Computed values

CuPdOSe in #8; LDA; E_form: -0.31 eV/atom
SbMnO3 in #194; PBEsol; E_form: -1.36 eV/atom
PdNi3Ge2Si2 in #6; PBE (remark: doubtful: it includes the strain energy of another functional's geometry); E_form: -0.38 eV/atom
GaAl4BN6 in #156; PBEsol; E_form: -1.16 eV/atom
ZrSiGe2 in #156; PBEsol (remark: doubtful: it includes the strain energy of another functional's geometry); E_form: 0.21 eV/atom
CrTaC2 in #123; rSCAN; E_form: -0.35 eV/atom
BaFe2Ga2O7 in #15; PBE+U; E_form: -2.22 eV/atom
RuAl3 in #166; LAK (remark: doubtful: it includes the strain energy of another functional's geometry); E_form: -0.27 eV/atom